DFT results

compound  space group  functional  magnetization M [μ_B/atom]
SnIrNb6  Pm-3, #200  r²SCAN  0.00